Computed values

Task: estimate the r²SCAN+rVV10 result for a rhombohedral Ti₂O₃(01-12)/orthorhombic Ag₂O₃(010) junction (remark: this method failed a lab check: work of separation).
Answer: W_sep 6.96 J/m2

Task: estimate the HSE06 + SOC result for the In₀.₃₁₂₅Ga₀.₆₈₇₅P/In₀.₄₃₇₅Al₀.₅₆₂₅P interface on GaAs(001).
Answer: conduction band offset E_c(In₀.₄₃₇₅Al₀.₅₆₂₅P) − E_c(In₀.₃₁₂₅Ga₀.₆₈₇₅P) -0.155 eV, valence band offset E_v(In₀.₃₁₂₅Ga₀.₆₈₇₅P) − E_v(In₀.₄₃₇₅Al₀.₅₆₂₅P) 0.371 eV, computed band gap E_g of In₀.₃₁₂₅Ga₀.₆₈₇₅P 1.960 eV and computed band gap E_g of In₀.₄₃₇₅Al₀.₅₆₂₅P 2.177 eV

Q: What does r²SCAN+rVV10 give for Pm-3n V3Sn(110) on I-42d CuAlSe2(101)?
A: The shortest interatomic distance across the interface is 2.40 Å and the interface dipole is -0.71 eV.

Task: estimate the DFT (r2SCAN) result for TiSi2 on Si(111), with segregated As.
Answer: γ_int 1.24 J/m2

Task: estimate the HSE06 + SOC result for the MgS/ZnSe interface on ZnSe(110).
Answer: conduction band offset E_c(ZnSe) − E_c(MgS) -0.594 eV, valence band offset E_v(MgS) − E_v(ZnSe) -1.621 eV, computed band gap E_g of MgS 4.539 eV and computed band gap E_g of ZnSe 2.323 eV

Q: What does HSE06 + SOC give for the In₀.₃₇₅Ga₀.₆₂₅As₀.₆₈₇₅Sb₀.₃₁₂₅/In₀.₅Al₀.₅As₀.₉₃₇₅Sb₀.₀₆₂₅ interface on InP(110)?
A: The conduction band offset E_c(In₀.₅Al₀.₅As₀.₉₃₇₅Sb₀.₀₆₂₅) − E_c(In₀.₃₇₅Ga₀.₆₂₅As₀.₆₈₇₅Sb₀.₃₁₂₅) is 0.288 eV, the valence band offset E_v(In₀.₃₇₅Ga₀.₆₂₅As₀.₆₈₇₅Sb₀.₃₁₂₅) − E_v(In₀.₅Al₀.₅As₀.₉₃₇₅Sb₀.₀₆₂₅) is 0.553 eV, the computed band gap E_g of In₀.₃₇₅Ga₀.₆₂₅As₀.₆₈₇₅Sb₀.₃₁₂₅ is 0.422 eV and the computed band gap E_g of In₀.₅Al₀.₅As₀.₉₃₇₅Sb₀.₀₆₂₅ is 1.263 eV.

Q: What does r²SCAN with hybrid band edges give for amorphous GaYO3 on SiGe (remark: a learned potential made the glass; this method failed its lab check)?
A: The ΔE_c (GaYO₃ relative to SiGe) is 0.997 eV and the ΔE_v (barrier for holes) is 3.546 eV.

Q: What does r²SCAN with HSE06 band edges give for a NbIr₃ contact on Ge(111) (remark: this method failed its lab check)?
A: The Schottky barrier Φ_n is 0.57 eV and the Schottky barrier Φ_p is 0.08 eV.

Task: estimate the r²SCAN+rVV10 with HSE06 band edges result for Fm-3m SrS(100) on Fm-3m MgO(100).
Answer: valence band offset E_v(SrS) − E_v(MgO) 0.89 eV and conduction band offset E_c(SrS) − E_c(MgO) -2.38 eV

Task: estimate the DFT (r2SCAN) result for ScTi on amorphous ZrO2 (remark: a learned potential made the glass).
Answer: work function Φ of the detached electrode 3.259 eV and rigid work of separation 4.751 J/m2

Q: What does DFT (r2SCAN) give for Nb3Os on Si(001)?
A: The γ_int is 0.33 J/m2.

Q: What does DFT (r2SCAN) give for amorphous Be2Y2O5 on monolayer MoS2 (remark: a learned potential made the glass; this method failed its lab check)?
A: The density of the insulating layer is 4.353 g/cm³ and the optical dielectric constant of the insulator is 3.491.

Task: estimate the r²SCAN with hybrid band edges result for a Ba₀.₇B₀.₃O₁.₁₅/4H-SiC gate stack (remark: a learned potential made the glass).
Answer: ΔE_v (barrier for holes) 1.908 eV

Q: What does r²SCAN+rVV10 give for an orthorhombic Si₂N₂O(110)/cubic GaP(110) junction?
A: The W_sep is 0.95 J/m2, the shortest interatomic distance across the interface is 1.76 Å and the interface dipole is 0.23 eV.

Q: What does hybrid DFT (HSE06) give for H as an interstitial at the interface of NiSi2(111) on Si(111), type A (1.95×10¹⁴ per cm²) (remark: another sort of site lies lower; an idealized interface; the same calculation in r2SCAN failed its lab check)?
A: The solute segregation energy ΔE_seg referenced to a bulk-like site in Si is -1.48 eV, the impurity segregation energy (interface minus bulk NiSi₂) is -1.51 eV, the partitioning energy (bulk NiSi₂ minus bulk Si) is 0.04 eV and the electron Schottky barrier height shift, doped minus undoped is -0.11 eV.

Q: What does DFT (r2SCAN) give for CuGa2 on diamond(110)?
A: The γ_int is 3.64 J/m2.